{"compound": "PdAu2Sn2Sb2", "space_group": "C2/m", "method": "GGA-PBEsol", "bulk elastic modulus [GPa]": 90}
{"compound": "Sc2TeS", "space_group": "R3m", "method": "PET-OMAD-S (machine-learned potential)", "bulk elastic modulus [GPa]": 84}
{"compound": "MnFeSi", "space_group": "P-62m", "method": "PET-OMat-S (machine-learned potential)", "bulk elastic modulus [GPa]": 125}
{"compound": "TiAuZnAl", "space_group": "P2/m", "method": "PET-OMAD-S (machine-learned potential)", "bulk elastic modulus [GPa]": 123}
{"compound": "IrLaO5", "space_group": "C2/c", "method": "SevenNet-l3i5 (machine-learned potential)", "bulk elastic modulus [GPa]": 113}
{"compound": "Mo3Ru5", "space_group": "P-6m2", "method": "GGA-PBEsol", "bulk elastic modulus [GPa]": 313}
{"compound": "GaInNi6N", "space_group": "F-43m", "method": "MACE-MPA-0 (machine-learned potential)", "bulk elastic modulus [GPa]": 155}
{"compound": "RhRuZrMg", "space_group": "F-43m", "method": "SevenNet-0 (machine-learned potential)", "bulk elastic modulus [GPa]": 158}
{"compound": "Mn5HfO6", "space_group": "P-6", "method": "PET-OMat-S (machine-learned potential)", "remark": "not the ground state", "bulk elastic modulus [GPa]": 122}
{"compound": "PbIn2F4", "space_group": "I4/mmm", "method": "rVV10", "bulk elastic modulus [GPa]": 28}
{"compound": "Ba3As", "space_group": "R-3m", "method": "PET-OMat-S (machine-learned potential)", "bulk elastic modulus [GPa]": 12}
{"compound": "Al5Ag4", "space_group": "P-1", "method": "PET-MAD-S 1.6 (machine-learned potential)", "bulk elastic modulus [GPa]": 95}